DFT results

DFT-r2SCAN run on Sc6GaAs2S3 (C2/m, monoclinic) finished: principal EFG component Vzz at the Ga site = 6.56 ×10²¹ V/m², gallium electric field gradient (EFG) asymmetry parameter = 0.51, abs(CQ) for Ga = 27.1 MHz, highest Ga NQR frequency = 14.1 MHz, principal EFG component Vzz at the As site = -0.72 ×10²¹ V/m², arsenic electric field gradient (EFG) asymmetry parameter = 0.74
r2SCAN+rVV10 run on KH2SeI (Pmma, orthorhombic) finished: principal EFG component Vzz at the K site = 1.22 ×10²¹ V/m², potassium electric field gradient (EFG) asymmetry parameter = 0.25, abs(CQ) for K = 1.79 MHz, highest K NQR frequency = 0.902 MHz, principal EFG component Vzz at the H site = 1.55 ×10²¹ V/m², hydrogen electric field gradient (EFG) asymmetry parameter = 0.15
DFT-r2SCAN run on Ni2RuIrAl4 (R-3m, rhombohedral) finished: principal EFG component Vzz at the Ni site = 0.00 ×10²¹ V/m², principal EFG component Vzz at the Ru site = -1.46 ×10²¹ V/m², ruthenium electric field gradient (EFG) asymmetry parameter = 0.00, abs(CQ) for Ru = 16.3 MHz, highest Ru NQR frequency = 4.88 MHz
DFT-r2SCAN run on AgZn2AlSe4 (I-42m) finished: principal EFG component Vzz at the Ag site = 2.50 ×10²¹ V/m², silver electric field gradient (EFG) asymmetry parameter = 0.00, principal EFG component Vzz at the Zn site = 1.07 ×10²¹ V/m², zinc electric field gradient (EFG) asymmetry parameter = 0.00, abs(CQ) for Zn = 3.15 MHz, highest Zn NQR frequency = 0.944 MHz